First-principles data

hexagonal Ta3V2Ge3 in P6_3/mcm
functional: r²SCAN
free-carrier plasma frequency: 1.89 eV
root mean square (RMS) electron velocity on the Fermi surface: 1.87 ×10⁵ m/s
ρλ: 29.1 ×10⁻¹⁶ Ω m²
minimum plasma frequency: 1.79 eV
plasma frequency along the direction where it is highest: 2.08 eV
ρλ product along the best axis: 26.0 ×10⁻¹⁶ Ω m²

trigonal LiAgNpBr6 in P-31c
functional: r2SCAN+U
volume: 29.6 A^3/atom

tetragonal YScMg6 in P4/mmm
functional: r²SCAN
formation energy from the elements: -0.06 eV/atom

tetragonal La2InGe2 in P4/mbm
functional: r²SCAN
Re ε_r at 633 nm wavelength: 3.1
imaginary permittivity ε″ at 633 nm: 24

tetragonal Ba2PdPt3Ga4 in P-4m2
functional: r²SCAN
reflection dip wavelength λ_dip: 420 nm
reflectance at the dip: 38 %

orthorhombic Bi3RhO7 in C222_1
functional: r²SCAN
N(E_F) with SOC: 0.44 per eV per atom

tetragonal Sr12Sn4N3 in P4/mmm
functional: r²SCAN
DOS(E_F): 0.56 per eV per atom

ZnGeF4 in P-1
functional: r2SCAN+rVV10 shifted to the HSE06 gap
threshold energy for direct absorption of 1 per micrometer: 5.65 eV
calculated energy difference ΔE (absorption onset minus band gap): 0.36 eV
threshold energy for direct absorption of 10 per micrometer: 5.96 eV
α_direct at λ = 589 nm: 0.00 per μm
ideal solar cell efficiency for a 0.5 μm thick absorber with direct absorption only: 0.0 %

orthorhombic Sc3GaB4 in Pmmm
functional: r²SCAN
spectral reflectance R(λ) at 450 nm: 40 %
spectral reflectance R(λ) at 550 nm: 39 %
spectral reflectance R(λ) at 633 nm: 39 %
spectral reflectance R(λ) at 650 nm: 40 %

tetragonal SrCu2P2 in I4/mmm
functional: r²SCAN
small-sphere absorption in water over the 400–700 nm range: 11 μm²/μm³
small-sphere absorption in water over the 700–1350 nm range: 3.2 μm²/μm³

monoclinic LiAc2SbS6 in P2_1/c
functional: r²SCAN
distance between the nearest antimony and sulfur atoms: 2.48 Å
distance between the nearest lithium and sulfur atoms: 2.52 Å
distance between the nearest actinium and sulfur atoms: 3.00 Å

tetragonal Ca2Sc2Bi2S in I4/mmm
functional: r2SCAN+rVV10
ħω_p (intraband, unscreened): 2.45 eV
minimum Drude plasma frequency over polarization directions: 1.24 eV
ħω of the lowest plasmon: 13.67 eV
α_s (opaque sample): 62 %
visible light transmittance of a 10 nm film: 40 %
energy width ΔE of the hyperbolic window: 0.00 eV